Computed values

ScHfAg4 [P4/mmm], (110) surface, 9.9 Å film
functional: r2SCAN+SOC
E_vac − E_F: 4.33 eV

Pd2AuIn2, (100) film, about 11 Å thick (on the ordered crystal's own axes), with Sb for the outermost In
functional: TM
E_vac − E_F: 4.59 eV

NbRu3Ge2(101) surface [P4/mmm], 11.4 Å thick
functional: optB88-vdW
E_vac − E_F: 4.74 eV

Ni7Al(100) surface [I4/mmm], 8.7 Å thick
functional: r2SCAN
E_vac − E_F: 4.81 eV

Mn2Rh3Ge, (010)-oriented film, ~13 Å thick, indexed on the ordered crystal's axes, outermost Mn replaced by Fe
functional: HSE06
E_vac − E_F: 4.66 eV

Mg8Bi(100) surface [I4/mmm], 14.6 Å thick
functional: MS-PBEl
E_vac − E_F: 3.38 eV

ScRu2Ga2(100) surface [P4/mbm], 7.0 Å thick
functional: PBEsol
E_vac − E_F: 4.52 eV

Ni2GaSi(110) surface [P4/mmm], 7.9 Å thick
functional: r2SCAN
E_vac − E_F: 4.87 eV